At the DFT (r2SCAN) level, a neutral Sr-on-Ti antisite defect in Sr3TaTi2O9 [No. 164] (45-atom supercell, referenced to the pure elements) (remark: doubtful) shows a defect formation energy of 3.76 eV.